crystal	space group	theory	result
tetragonal Ba2Pt3AgIn4	P-4m2, tetragonal	DFT-r2SCAN	resistivity times mean free path along worst axis 33.9 ×10⁻¹⁶ Ω m²
tetragonal V3Fe	P4/mmm, tetragonal	DFT-r2SCAN	resistivity times mean free path along worst axis 10.6 ×10⁻¹⁶ Ω m²; spin polarisation of current -10 %
hexagonal Mg3NiAl3Ge2	P-62m, hexagonal	DFT-r2SCAN	resistivity times mean free path along worst axis 31.8 ×10⁻¹⁶ Ω m²
orthorhombic La2CuAg2	Amm2, orthorhombic	DFT-r2SCAN	resistivity times mean free path along worst axis 17.5 ×10⁻¹⁶ Ω m²
orthorhombic Sr2Ca5Sn3N2	Cmmm, orthorhombic	DFT-r2SCAN	resistivity times mean free path along worst axis 878 ×10⁻¹⁶ Ω m²
monoclinic chromium tetraphosphide	C2/m, monoclinic	DFT-r2SCAN	resistivity times mean free path along worst axis 91.5 ×10⁻¹⁶ Ω m²
orthorhombic ordered Ba0.5Sr0.5Zn2	Immm, orthorhombic	DFT-r2SCAN	resistivity times mean free path along worst axis 21.4 ×10⁻¹⁶ Ω m²
monoclinic Ba6BiTe2At3	C2/m, monoclinic	r2SCAN+rVV10	resistivity times mean free path along worst axis 40.4 ×10⁻¹⁶ Ω m²
monoclinic ScCo3P2	C2/m, monoclinic	DFT-r2SCAN	resistivity times mean free path along worst axis 82.5 ×10⁻¹⁶ Ω m²; spin polarisation of current -7 %
orthorhombic La2Ag5Zn5	Pmmm, orthorhombic	DFT-r2SCAN	resistivity times mean free path along worst axis 23.5 ×10⁻¹⁶ Ω m²
monoclinic Sr2RhTiO6	C2/m, monoclinic	DFT-r2SCAN	resistivity times mean free path along worst axis 29.4 ×10⁻¹⁶ Ω m²; spin polarisation of current -100 %
tetragonal WPt9Ga2	P4/mmm, tetragonal	DFT-r2SCAN	resistivity times mean free path along worst axis 49.4 ×10⁻¹⁶ Ω m²
orthorhombic Nb7B4C4	Immm, orthorhombic	DFT-r2SCAN	resistivity times mean free path along worst axis 61.7 ×10⁻¹⁶ Ω m²
orthorhombic Pr3Ni4Ge4	Immm, orthorhombic	DFT-r2SCAN	resistivity times mean free path along worst axis 26.0 ×10⁻¹⁶ Ω m²
tetragonal Hf2MnIr	P4/mmm, tetragonal	DFT-r2SCAN	resistivity times mean free path along worst axis 58.6 ×10⁻¹⁶ Ω m²
tetragonal MgAu5Bi	P4/mmm, tetragonal	DFT-r2SCAN	resistivity times mean free path along worst axis 14.5 ×10⁻¹⁶ Ω m²
Ta5Tc3	P4/mmm	DFT-r2SCAN	resistivity times mean free path along worst axis 22.5 ×10⁻¹⁶ Ω m²
rhombohedral Mn4Cr3Se8	R-3m, rhombohedral	DFT-r2SCAN	resistivity times mean free path along worst axis 43.9 ×10⁻¹⁶ Ω m²; spin polarisation of current 85 %
trigonal Au10Zn6Ga	P-31m, trigonal	DFT-r2SCAN	resistivity times mean free path along worst axis 12.7 ×10⁻¹⁶ Ω m²
Sc4Sb2O	I4/mmm	DFT-r2SCAN	resistivity times mean free path along worst axis 37.2 ×10⁻¹⁶ Ω m²
Ca2Zn4In3Ga	P-4m2	DFT-r2SCAN	resistivity times mean free path along worst axis 15.5 ×10⁻¹⁶ Ω m²
monoclinic La3Mg7In4	C2/m, monoclinic	DFT-r2SCAN	resistivity times mean free path along worst axis 53.2 ×10⁻¹⁶ Ω m²
tetragonal CaIr2Zn2B	P4/mmm, tetragonal	DFT-r2SCAN	resistivity times mean free path along worst axis 18.6 ×10⁻¹⁶ Ω m²
orthorhombic PtAg5Zn6	Immm, orthorhombic	DFT-r2SCAN	resistivity times mean free path along worst axis 12.8 ×10⁻¹⁶ Ω m²
monoclinic VMn4Ga	C2/m, monoclinic	DFT-r2SCAN	resistivity times mean free path along worst axis 29.0 ×10⁻¹⁶ Ω m²
monoclinic CaAu2Al3	C2/m, monoclinic	DFT-r2SCAN	resistivity times mean free path along worst axis 27.0 ×10⁻¹⁶ Ω m²
trigonal Sc2NiPt3Ga2	P3m1, trigonal	DFT-r2SCAN	resistivity times mean free path along worst axis 19.6 ×10⁻¹⁶ Ω m²
tetragonal Zr12IrIn3	P4/mmm, tetragonal	DFT-r2SCAN	resistivity times mean free path along worst axis 29.1 ×10⁻¹⁶ Ω m²
trigonal SrInIrO6	P-31c, trigonal	DFT-r2SCAN	resistivity times mean free path along worst axis 82.9 ×10⁻¹⁶ Ω m²; spin polarisation of current 98 %
monoclinic Zr5CS5	C2/m, monoclinic	DFT-r2SCAN	resistivity times mean free path along worst axis 104 ×10⁻¹⁶ Ω m²
CaHfZn2	P4/mmm	DFT-r2SCAN	resistivity times mean free path along worst axis 45.4 ×10⁻¹⁶ Ω m²
monoclinic Nd2AlGe6	C2/m, monoclinic	DFT-r2SCAN	resistivity times mean free path along worst axis 67.3 ×10⁻¹⁶ Ω m²